Crystal & Case & Theory & Remark & Hf 4f7/2 binding energy (referenced to the vacuum level of the adsorbate-free surface, calibrated to one measured line) [eV] \\
\hline
F-terminated amorphous HfO$_2$ (6.7 F nm⁻²) & surface Hf atom (bonded to 3 O and 3 F, and to Cl of the adsorbate; 2.7 Å below the adsorbate-free surface's top heavy atom) beside reacted Si2Cl6 (split into Cl5FSi2 (with F from the slab, on Hf) and Cl (on Hf)), at a coverage of 0.84/nm² & PBEsol ΔSCF on r2SCAN+rVV10 geometries & its lab check passed, but had no case like this; one small patch, and a learned potential made the glass; the surface is metastable, as it has a lower form; its calibration, in a metal, may not carry over; other products may be lower; less sure for a transition metal in a compound & 22.34 \\